First-principles data

Within rev-vdW-DF2, the reaction SiFI3* → SiFI2* + I* on Si-terminated NiSi2(111) (remark: not checked against measurements) is found to have a reaction energy E_rxn, non-interacting separate adsorbates of -1.15 eV.

Within r2SCAN+rVV10, the reaction Br* + H* → HBr(g) (recombinative desorption) at two neighbouring rebonded atoms at a step's foot (Ge-Br and Ge-H) on otherwise clean Si(001)-(2×1) with rebonded SB step edges (4.73 nm² cell) (remark: not checked against measurements; a structure isn't fully relaxed; the steps were kept buckled, though a level form with spins is lower in some methods) is found to have an energy of reaction to the separated products of 2.31 eV.

the bimolecular surface reaction of Zn(C2H5)2F and MoF4 adsorbates to Mo(C2H5)F4 and Zn(C2H5)F adsorbates on the (110) face of molybdenum was studied in r2SCAN+rVV10//rev-vdW-DF2 (remark: this method puts whole depositions too far uphill; a bond is so stretched that an adsorbate may be little more than its pieces), where its reaction energy E_rxn, non-interacting separate adsorbates equals 0.17 eV.

Within r2SCAN+rVV10//rev-vdW-DF2, HCOOH* dissociation to CHOH* + O* on CO/Rh(111) with 6.0 CO species/nm² (1.01 nm² cell) (remark: not checked against measurements; the slab's lower magnetic state isn't used) is found to have a reaction energy E_rxn, non-interacting separate adsorbates of 0.50 eV.